With r2SCAN molecular dynamics, we obtain for the recoil ejection of HfF from the surface of fluorinated monoclinic HfO2(-111), with 18.3 F per nm² (kick along the outward normal to the group HfF as a whole, which has 4 Hf-O and 4 Hf-F bonds to the surface and whose Hf lies 2.02 Å below the highest atom, 1.31 nm² cell at 0 K, one trajectory after a recoil of 12.42 eV) (remark: may be off, as the trajectory didn't conserve energy well) an angle of its flight from the normal (as the HfF3 comes clear) of 9 degrees, a kinetic energy of its lateral motion (as the HfF3 comes clear) of 0.07 eV, a kinetic energy of its rotation and vibration (as the HfF3 comes clear) of 0.62 eV, a kinetic energy of the slab (as the HfF3 comes clear) of 2.05 eV and a largest displacement in the slab (as the HfF3 comes clear) of 1.28 Å.